DFT results

With r2SCAN, we obtain for ThRe₄P₂ (space group Cmmm) a Re(ε) at 633 nm of 26 and an imaginary relative permittivity (2nk) at 633 nm of 21.
With r2SCAN, we obtain for Ti₃Mn₂Ru (space group P4/mmm) a Re(ε) at 633 nm of 6.2 and an imaginary relative permittivity (2nk) at 633 nm of 21.
With r2SCAN, we obtain for YNiRhGa2 (space group P4/nmm) a Re(ε) at 633 nm of -6.9 and an imaginary relative permittivity (2nk) at 633 nm of 18.
Calculations on MgZrPd2Ag2In2 (space group P-4m2) with r2SCAN yield a Re(ε) at 633 nm of -3.1 and an imaginary relative permittivity (2nk) at 633 nm of 15.